DFT results

At the HSE06 on r2SCAN geometries level, an O atom (bonded to 1 In and 2 Ga; 3.84 Å from the defect) at an O vacancy (charge 0; the missing O was bonded to 2 In and 1 Ga; nearest metals Ga at 1.6 Å, In at 1.7 Å, In at 2.5 Å, In at 3.5 Å and In at 3.5 Å) in amorphous InGaZnO4 (cooled at 270 K/ps) (remark: such values missed their lab check; a learned potential made the glass) shows a ¹⁷O quadrupole coupling C_Q (eQV_zz/h) of 4.71 MHz.